When Mg2SeS [P-4m2] is calculated with PET-MAD-S 1.6+D3(BJ) (machine-learned potential), the incompressibility is 53 GPa. We ran MACE-MPA-0 (machine-learned potential) on orthorhombic TlGaAlP3 [Imm2, No. 44] and found that its incompressibility is 80 GPa.